Calculated properties

r²SCAN run on hexagonal YHSe (space group P-6m2) (remark: without LO-TO splitting) finished: top optical phonon = 1072 cm⁻¹
r2SCAN+rVV10 run on monoclinic Y2MgTe4 (space group C2/m) (remark: without LO-TO splitting) finished: top optical phonon = 240 cm⁻¹
r2SCAN+rVV10 run on monoclinic Ba2ZnSbP (space group P21/m) (remark: without LO-TO splitting) finished: top optical phonon = 352 cm⁻¹
r²SCAN run on Ba3Sc2O7 (space group I4/mmm) (remark: has imaginary modes; without LO-TO splitting) finished: top optical phonon = 493 cm⁻¹
r²SCAN run on monoclinic SrB2O4 (space group P21/c) (remark: without LO-TO splitting) finished: top optical phonon = 1199 cm⁻¹
PBEsol+U run on BaV8O16 (space group P-1) (remark: without LO-TO splitting) finished: top optical phonon = 714 cm⁻¹
r²SCAN run on orthorhombic PdPtS2 (space group Pmmm) (remark: without LO-TO splitting) finished: top optical phonon = 445 cm⁻¹
r²SCAN run on orthorhombic Cs4Zn3F10 (space group Cmce) (remark: without LO-TO splitting) finished: top optical phonon = 477 cm⁻¹
r2SCAN+U run on monoclinic YFeGe2O7 (space group C2/m) (remark: without LO-TO splitting) finished: top optical phonon = 873 cm⁻¹
r2SCAN+U run on cubic Cs3CeF6 (space group Fm-3m) (remark: has imaginary modes; without LO-TO splitting) finished: top optical phonon = 472 cm⁻¹
r²SCAN run on triclinic Bi6RuO12 (space group P-1) (remark: without LO-TO splitting) finished: top optical phonon = 665 cm⁻¹
r2SCAN+U run on monoclinic CaLa2VO6 (space group P21/c) (remark: without LO-TO splitting) finished: top optical phonon = 675 cm⁻¹
r²SCAN run on cubic Ba3WO6 (space group Fm-3m) (remark: has imaginary modes; without LO-TO splitting) finished: top optical phonon = 850 cm⁻¹
r2SCAN+rVV10 run on rhombohedral Sc2Se3 (space group R-3m) (remark: without LO-TO splitting) finished: top optical phonon = 298 cm⁻¹
r2SCAN+rVV10 run on orthorhombic ordered CrTeBr0.5Cl0.5 (space group Pmm2) (remark: without LO-TO splitting) finished: top optical phonon = 301 cm⁻¹
r²SCAN run on hexagonal K3ScSi2O7 (space group P63/mmc) (remark: without LO-TO splitting) finished: top optical phonon = 1090 cm⁻¹
r²SCAN run on Ru2SbAs3 (space group Pm) (remark: without LO-TO splitting) finished: top optical phonon = 297 cm⁻¹
r²SCAN run on trigonal PbYIO6 (space group P-31c) (remark: has imaginary modes; without LO-TO splitting) finished: top optical phonon = 686 cm⁻¹
r2SCAN+U run on NaVSe2 (space group R-3m) (remark: without LO-TO splitting) finished: top optical phonon = 285 cm⁻¹
r²SCAN run on hexagonal PrZnGa (space group P63/mmc) (remark: has imaginary modes; without LO-TO splitting) finished: top optical phonon = 201 cm⁻¹
r²SCAN run on azurite Cu3(CO3)2(OH)2 (remark: without LO-TO splitting) finished: top optical phonon = 3600 cm⁻¹
r²SCAN run on Ag2(NO3)Cl (space group Pnma) (remark: has imaginary modes; without LO-TO splitting) finished: top optical phonon = 1411 cm⁻¹
r²SCAN run on orthorhombic BaSnF6 (space group Cmme) (remark: has imaginary modes; without LO-TO splitting) finished: top optical phonon = 550 cm⁻¹
r2SCAN+rVV10 run on Ba3GeS5 (space group Pnma) (remark: without LO-TO splitting) finished: top optical phonon = 434 cm⁻¹
r²SCAN run on orthorhombic ZnPt2RhO6 (space group Cmmm) (remark: has imaginary modes; without LO-TO splitting) finished: top optical phonon = 736 cm⁻¹
r²SCAN run on TaRu (space group P4/mmm) (remark: has imaginary modes; without LO-TO splitting) finished: top optical phonon = 154 cm⁻¹
r²SCAN run on InP3O9 (space group Cc) (remark: without LO-TO splitting) finished: top optical phonon = 1328 cm⁻¹
r²SCAN run on MgCd2ZnO4 (space group Imma) (remark: without LO-TO splitting) finished: top optical phonon = 508 cm⁻¹
r²SCAN run on Cu2CdSiTe2S2 (space group C2) (remark: without LO-TO splitting) finished: top optical phonon = 464 cm⁻¹
r²SCAN run on trigonal AgVTeO6 (space group P-31c) (remark: has imaginary modes; without LO-TO splitting) finished: top optical phonon = 687 cm⁻¹
r²SCAN run on Y2O2(CN2) (space group P-3m1) (remark: without LO-TO splitting) finished: top optical phonon = 2135 cm⁻¹
r²SCAN run on Sr3P2O2S6 (space group P-3m1) (remark: has imaginary modes; without LO-TO splitting) finished: top optical phonon = 1105 cm⁻¹